DFT results

| formula | symmetry | theory | result |
|---|---|---|---|
| PdPtSbCd | P3m1 | DFT-PBE | volume 21 Å³/atom |
| LiAgCl3 | R3c | PET-MAD-S 1.6 (machine-learned potential) | lowest optical phonon at the zone centre (negative if imaginary) 47.74 cm⁻¹ |